According to rev-vdW-DF2, an ordered monolayer of the alcohol C18H38O (R-OH → RO* + H*, R = octadecyl, H* on a surface anion) on rutile GeO2, clean (110) surface (2.8 molecules/nm², 1 per cell) (remark: this kind of calculation missed its lab check; sensitive to the slab's thickness) has a film thickness from the topmost atom of the uncoated substrate to the topmost atom of the monolayer, ignoring hydrogen of 12.7 angstrom. At the rev-vdW-DF2 level, an ordered monolayer of the sulfonic acid C10H5F17O3S (R-SO3H → RSO3* + ½ H2, R = 1H,1H,2H,2H-perfluorodecyl) on (111) face of bare gold (3.43 molecules/nm², 1 per cell) (remark: this kind of calculation missed its lab check; without the herringbone reconstruction) shows a film thickness from the topmost atom of the uncoated substrate to the topmost atom of the monolayer, ignoring hydrogen of 14.8 angstrom. At the rev-vdW-DF2 level, an ordered monolayer of the thiol C6H6S (R-SH → RS* + H*, R = phenyl, H* on a surface anion) on adsorbate-free hexagonal-phase La2O3(0001) (3.74 molecules/nm², 2 per cell) (remark: this kind of calculation missed its lab check; includes a rearrangement of the surface) shows a film thickness from the topmost atom of the uncoated substrate to the topmost atom of the monolayer, ignoring hydrogen of 5.6 angstrom. At the rev-vdW-DF2 level, an ordered monolayer of the amine C18H39N (R-NH2 → RNH2*, R = octadecyl) on rutile SnO2, clean (110) surface (3.11 molecules/nm², 2 per cell) (remark: this kind of calculation missed its lab check; sensitive to the slab's thickness) shows a film thickness from the topmost atom of the uncoated substrate to the topmost atom of the monolayer, ignoring hydrogen of 12.8 angstrom.